DFT results

r2SCAN+D3(BJ) run on Hf4SnS9Se [P3m1] finished: volume = 22.6 Å³ per atom
HSE run on LiCaLuF6 [P3] finished: theoretical band gap = 10.31 eV
GGA-PBEsol run on Ir-Ni compound Ir2Ni [P-3m1], +1.5% biaxial strain in the (11-20) plane finished: density of states within about 0.2 eV of the Fermi level = 1.369 states/eV per atom, mean Fermi velocity = 3.732 10⁵ m/s, energy relative to the unstrained cell = 11.66 meV/atom, mean in-plane stress, positive in tension = 9.361 GPa
r2SCAN+rVV10 run on Ba3Mn2O3S4 [P63] (remark: doubtful: it includes the strain energy of another functional's geometry) finished: formation energy = -2.12 eV per atom